Computed values

[harmonic transition-state theory on r²SCAN+rVV10//rev-vdW-DF2] the reaction Ru(C2H5)* → Ru(CH3CH)* + H* on Ru(10-15) (remark: the same calculation in rev-vdW-DF2 missed its lab check on barriers): log10 of the forward rate constant in s⁻¹ (200 °C) = 9.5, log10 of the forward rate constant in s⁻¹ (300 °C) = 10.1, log10 of the forward rate constant in s⁻¹ (400 °C) = 10.6, log10 of the backward rate constant in s⁻¹ (300 °C, per site at unit coverages) = 6.7